* Cl at the Σ13 (510)[001] symmetric tilt grain boundary in bcc Mo, one solute atom per 0.76 nm²: RPBE (remark: only its sign in r2SCAN was checked against measurements) Rice-Wang ΔW_sep per solute, no solute migration to a better surface site after cleavage (< 0 embrittling) -3.84 eV
* cubic Fe in Im-3m, #229, one chlorine atom captured by a single vacancy, FM, Cl coordinated by 14 Fe: RPBE (remark: rough, from a coarse k-mesh) trace of the relaxation volume tensor 9.0 Å3
* SiH2I adsorbed on Si-terminated C54-TiSi2(111) precovered with 5.9 I per nm², 1.36 nm² cell: r2SCAN+rVV10//rev-vdW-DF2 (remark: the same calculation in rev-vdW-DF2 missed its lab check on clean surfaces; the layer has a lower arrangement that the search missed) formation energy (gas-phase references: SiH4, HI, H2) -0.80 eV, adsorption energy difference from the bare surface (positive if weaker) 0.67 eV
* initially bare tetragonal SrTiO3(001), TiO2-ended, after adsorbing 2.5 HF per nm², removal of one surface atom as H2O(g), 1.21 nm² cell: r2SCAN+rVV10 (remark: not checked against measurements; a rebuilt layer, which a real surface needn't reach; an upper bound) energy of removal at the most favourable site found, using surface ligands where any are needed 1.42 eV
* amorphous 5:1:6 indium-gallium-zinc oxide, O atom (bonded to 2 In and 1 Zn; 2.95 Å from the defect) at an O vacancy holding two H (charge +2; as one H on metal and a hydroxyl; the missing O was bonded to 2 In and 1 Ga; nearest metals Ga at 1.8 Å, In at 2.3 Å, In at 2.4 Å, Zn at 3.4 Å and Zn at 3.7 Å): HSE06 on r2SCAN geometries (remark: such values missed their lab check; a learned potential made the glass; the sign means little, as η is near 1) ¹⁷O NMR quadrupolar coupling parameter C_Q 4.77 MHz
* HCOOH(ads) → HCOO(ads) + H(ads) on acetylacetonate-covered Rh(111) (1.3 ligands/nm²), 1.57 nm² cell, acac: acetylacetonate: harmonic transition-state theory on rev-vdW-DF2 (remark: this method missed its lab check on clean surfaces' barriers; any barrier to entering the layer is left out) common logarithm of the reaction probability per surface collision from the gas phase at 300 °C, layer blocking not included 0.0
* bare β-Ga2O3(010), surface Ga atom (bonded to H and 3 O; 0.1 Å above the adsorbate-free surface's top heavy atom) beside the adsorbed product of the step H2 → H* + H* (H2 dissociates at a bond to H), coverage 0.73 per nm²: PBEsol ΔSCF on r2SCAN+rVV10 geometries (remark: its lab check passed, but had no case like this; the surface is metastable, as it has a lower form; its calibration, in a metal, may not carry over; the product may have lower forms) Ga 2p3/2 binding energy (referenced to the vacuum level of the adsorbate-free surface, calibrated to one measured line) 1123.03 eV
* the aqueous cleavage of the Si-H bond of SiH(SiH3)F-H (a cluster model of silicon) by F⁻, 3 further explicit waters, etchant at 1 mol/L, associative path: ωB97M-V/SMD//B3LYP-D4 (remark: this method missed its lab check; no saddle was found, so a constrained structure stands in for it) Gibbs free energy of the first transition state (Si-F bond formation) relative to the separated reactants at 25 °C 30.3 kJ/mol
* an extra Zr atom in amorphous InGaZnO4, charge +4, Fermi level at mid-gap, mean over cells' lowest sites: HSE06 on r2SCAN geometries (remark: not checked against measurements; a learned potential made the glass) solution energy referenced to the isolated Zr atom -15.36 eV
* cubic Sc2O3 in Ia-3, Al migration by the interstitial mechanism, path: the lowest for long-range travel, charge +3: GGA-PBEsol (remark: a rival form or path lies close; not checked against measurements) lowest principal value of the elastic dipole difference, saddle point minus orientation-averaged ground state (positive = expansive) -10.4 eV, ΔP2 (ΔP1 ≤ ΔP2 ≤ ΔP3), principal values of the saddle-point elastic dipole minus the orientation-averaged ground-state dipole, positive = expansive 0.2 eV, largest principal value of the saddle-point elastic dipole tensor relative to the orientationally averaged ground-state dipole tensor (positive for lattice expansion) 3.2 eV
* gaseous ZnCl2(AsH3), name: (arsine)dichlorozinc: G0W0@ωB97X-D3(BJ)//ωB97X-D3(BJ) (remark: not checked against measurements) vertical ionization energy from occupied level 8 (counted from the HOMO, degenerate levels as one) 22.4 eV, vertical ionization energy from occupied level 9 (counted from the HOMO, degenerate levels as one) 23.9 eV, vertical ionization energy from occupied level 10 (counted from the HOMO, degenerate levels as one) 24.2 eV
* H/Si(100)-(2×1) with one H at each end of every dimer, reaction Si-H* + Al(OiPr)3 → Si-Al(OiPr)2* + iPrOH (ligand exchange on a hydrogen-ended surface), simulation cell of area 1.18 nm²: rev-vdW-DF2//r2SCAN+rVV10 (remark: not checked against measurements) overall energy barrier including desorption (largest rise from any state to a subsequent one) 1.21 eV
* GeSe2 (amorphous), reaction Se-Se + H2S → Se-SH + H-Se of one molecule with one Se-Se bond, lowest value found among bonds of this type: rev-vdW-DF2 on r2SCAN+rVV10 geometries (remark: the same calculation in r2SCAN+rVV10 missed its lab check on reaction energies; a learned potential made the glass) net reaction energy E_rxn (reference: molecule in vacuum and empty glass matrix, negative values favorable) -0.04 eV
* gaseous LaEt2(NH2), name: amidodiethyllanthanum: ωB97M-V//ωB97X-D3(BJ) La 6s contribution to the orbital occupied by the extra electron at the optimized anion geometry 41 %, La 5d contribution to the orbital occupied by the extra electron at the optimized anion geometry 22 %, proportion of the added electron's orbital lying outside the occupied shells of the free atoms at the optimized anion geometry 33 %, root-mean-square orbital radius r_rms of the excess electron (relaxed anion) 3.3 Å
* inward transport of fluorine atoms at the (111)-oriented palladium surface, the most weakly bound atom of an adsorbed layer of 5.0 F atoms/nm² (3 per cell), with the others left on the surface, from its most stable site on the surface to that 2.15 to 4.3 Å deep: BEEF-vdW on rescaled rev-vdW-DF2 geometries (remark: not checked against measurements; the saddle leads to a state with a displaced host atom) Ea (overall, without ZPE) 2.76 eV
* zinc-blende GaAs, Si_As–Va_As pair, charge +1, spin 1/2, about Cs symmetry, nucleus: As with 4 Ga at 2.45 to 2.48 Å, 2.45 Å from the atom with the most spin: HSE (remark: this charge is never the stable one) ⁷⁵As nuclear quadrupole coupling constant 23.9 MHz, EFG asymmetry parameter η 0.43, Voronoi spin population of the atom 0.040 electrons, net s-electron spin within the atom's projector augmented-wave sphere 0.002 electrons, p-orbital spin population in the atom's PAW sphere 0.016 electrons, Nd↑ − Nd↓ in the atom's PAW sphere 0.001 electrons